Relaxed structures from a DFT study of Rh on Hf's site in HfO2 (P21/c)

They can include metastable forms, forms that only their symmetry keeps from distorting, and reference structures, such as a clean host or a free molecule. Many lattices were held, and may come from another functional. Learned potentials proposed many of the starting structures, and made any amorphous part.

A supercell with the defect (47 Hf, 96 O and 1 Rh atoms, charge +1), relaxed in HSE06:
144
Lattice="-4.2489 10.3633 -5.2169 4.2489 10.3633 5.2169 11.0918 -5.1816 -5.2374" pbc="T T T"
Hf 7.736 5.398 -8.927
O 6.168 6.517 -7.934
O 6.643 3.85 -7.733
O 6.647 9.041 -7.703
O 8.485 0.886 -7.056
O 3.374 6.096 -7.026
O 8.482 6.059 -7.049
O 8.483 11.247 -7.044
Hf 5.063 4.973 -6.756
Hf 5.094 10.183 -6.757
Hf 7.304 2.376 -6.323
Hf 2.19 7.577 -6.292
Hf 7.31 7.551 -6.312
O 9.004 -1.693 -6.006
O 3.899 3.462 -6.033
O 9.015 3.469 -6.031
O -1.197 8.639 -6.022
O 8.999 8.665 -6.025
O 3.924 8.694 -5.877
O 10.855 6.443 -5.359
O 10.856 11.623 -5.35
O 10.849 -3.922 -5.343
O 5.735 1.268 -5.349
O 10.853 1.257 -5.349
O 0.715 6.445 -5.316
O 5.684 6.502 -5.292
O 0.631 11.611 -5.341
O 5.765 11.612 -5.345
O 6.207 3.966 -5.128
O 1.103 9.101 -5.108
O 6.184 9.068 -5.091
O 8.05 1.701 -4.438
O 8.055 6.885 -4.447
O 3.042 6.951 -4.384
O -2.174 12.074 -4.424
O 2.945 12.065 -4.436
O 8.055 12.092 -4.428
Hf 4.652 2.81 -4.152
Hf 9.754 2.814 -4.153
Rh 4.677 7.995 -4.191
Hf 9.766 7.988 -4.154
Hf 9.759 -2.377 -4.142
Hf -0.469 7.991 -4.128
Hf -0.46 13.164 -4.133
Hf 4.648 13.169 -4.143
Hf 9.773 13.18 -4.148
Hf 6.866 0.216 -3.701
Hf 11.992 0.217 -3.709
Hf 1.776 5.39 -3.674
Hf 6.856 5.42 -3.704
Hf 11.989 5.4 -3.715
Hf 1.769 10.557 -3.721
Hf 6.888 10.599 -3.715
Hf 11.986 10.577 -3.714
Hf 6.866 15.766 -3.704
O 8.552 -0.923 -3.354
O 3.473 4.306 -3.414
O 8.572 4.308 -3.422
O 3.491 9.424 -3.412
O -1.644 9.484 -3.406
O 8.584 9.49 -3.426
O 3.479 14.665 -3.408
O 8.58 14.677 -3.405
O 5.314 1.341 -2.736
O 10.412 1.333 -2.736
O 0.194 6.516 -2.728
O 10.416 6.513 -2.742
O 5.271 6.571 -2.747
O 5.728 8.947 -2.654
O 0.211 11.687 -2.735
O 5.309 11.679 -2.741
O 10.417 11.696 -2.74
O 5.306 16.883 -2.725
O 5.794 -1.338 -2.487
O 10.892 3.849 -2.512
O 0.684 3.864 -2.5
O 5.775 3.869 -2.506
O 0.667 9.028 -2.498
O 10.893 9.028 -2.511
O 0.67 14.206 -2.497
O 5.785 14.207 -2.5
O 2.502 0.874 -1.822
O 7.617 0.871 -1.818
O 7.585 6.037 -1.821
O 2.494 6.051 -1.809
O 12.739 6.071 -1.841
O 2.519 11.213 -1.842
O 7.584 11.201 -1.819
O 2.518 16.42 -1.816
Hf 4.199 10.126 -1.554
Hf 4.21 -0.214 -1.536
Hf -0.898 4.969 -1.524
Hf 4.203 4.963 -1.527
Hf 9.326 4.962 -1.545
Hf -0.894 10.147 -1.526
Hf 9.33 10.143 -1.54
Hf -0.894 15.331 -1.524
Hf 4.228 15.327 -1.531
Hf 1.326 2.375 -1.082
Hf 6.437 2.382 -1.092
Hf 11.566 2.391 -1.102
Hf 6.435 7.536 -1.089
Hf 1.319 7.56 -1.083
Hf 11.554 7.555 -1.099
Hf 1.334 12.729 -1.096
Hf 6.429 12.732 -1.089
Hf 1.331 17.918 -1.091
O 3.043 3.464 -0.801
O 8.158 3.459 -0.807
O 13.27 3.482 -0.808
O 8.141 8.636 -0.828
O 3.029 8.651 -0.786
O 3.047 13.823 -0.811
O 4.875 6.428 -0.122
O 9.982 6.439 -0.13
O 4.871 11.611 -0.125
O 5.372 9.105 0.047
O 0.233 3.922 0.124
O 5.354 3.916 0.11
O 10.463 3.928 0.103
O 0.234 9.108 0.114
O 10.449 9.11 0.103
O 0.238 14.283 0.108
O 5.35 14.29 0.113
O 0.248 19.471 0.105
O 2.075 6.895 0.8
O 7.183 6.888 0.781
O 12.299 6.887 0.777
O 2.079 12.066 0.776
O 7.186 12.084 0.788
O 2.086 17.245 0.784
Hf 3.784 7.988 1.073
Hf 8.893 7.983 1.069
Hf 3.785 13.168 1.075
Hf 6.009 5.388 1.525
Hf 6.009 10.581 1.508
O 2.609 4.302 1.813
O 2.608 9.483 1.815
O 7.731 9.493 1.792
O 2.603 14.655 1.818
O 4.449 6.514 2.492
O 4.447 11.706 2.492
O 4.929 9.031 2.696
Hf 3.359 10.153 3.685
